- surface step CH3N(CH)CH2* + O* → CH3N(CH)CH* + OH* on the (110) face of molybdenum: RPBE//rev-vdW-DF2 activation barrier from the separately adsorbed reactants 1.45 eV
- the reaction Ru(acac)3* + O* → Ru(acac)2* + CH3C(O)2CHC(CH3)O* on Ru(10-11), acac: acetylacetonate: RPBE//rev-vdW-DF2 (remark: close to its periodic image, so may depend on the cell's size; the barrier may be far too high, as the path may not begin at the reactant's lowest pose; only an estimate, as no saddle converged) activation barrier from the separately adsorbed reactants 2.28 eV
- surface step RhCl(PF3)2* + B* → Rh(PF3)2* + BCl* on the (111) face of rhodium: RPBE//rev-vdW-DF2 activation barrier from the separately adsorbed reactants 0.22 eV
- reaction Ir(EtCp)* + H* → Ir* + EtCpH* on Ir(211), EtCpH: 1-ethylcyclopentadiene: r2SCAN+rVV10//rev-vdW-DF2 (remark: the same calculation in rev-vdW-DF2 missed its lab check; the saddle is only one stage's, and another may be higher; DFT didn't follow the whole path) activation barrier from the separately adsorbed reactants 1.66 eV